Pd2B (Pnnm), (001) surface, 4.7 Å film
functional: HSE
calculated energy band gap: 0.0 eV